DFT results

Formula  Space group  Case  Functional  Result
tetragonal CoMn4O5  P41  temperature: 300  Boltzmann equation in PET-OMat, on a structure that the potential relaxed and DFT didn't  relative weight of the four-phonon channel in the scattering of phonons that carry heat, from MLIP-based Boltzmann transport at room temperature 7.6 %; thermal-conductivity-weighted median phonon mean free path at room temperature from the BTE with a machine-learning interatomic potential 76.7 nm; lattice contribution to the a-axis thermal conductivity at room temperature (MLFF + BTE) 10.00 W/(m K); b-axis lattice thermal conductivity at room temperature (machine-learned interatomic potential, phonon BTE) 10.00 W/(m K); κL along c at room temperature (MLIP-BTE) 11.29 W/(m K)
hexagonal GaB2  P6/mmm  -  DFT (r2SCAN)  current spin polarization P (majority minus minority) 0.00 %; lowest intraband plasma frequency over all polarization directions 10.67 eV; plasma frequency maximized over polarization directions 12.05 eV; ρ0λ 7.0 10⁻¹⁶ Ω m²; resistivity times electron mean free path along the axis where the product is smallest 5.7 10⁻¹⁶ Ω m²; resistivity–mean free path product along the least favorable axis 8.0 10⁻¹⁶ Ω m²
chalcopyrite silver indium ditelluride  -  (101) facet  r²SCAN+rVV10  γ_surf 0.41 J/m^2
orthorhombic YSe2S  Cmcm  -  r²SCAN+rVV10  rigidity modulus 33 GPa; elastic modulus 84 GPa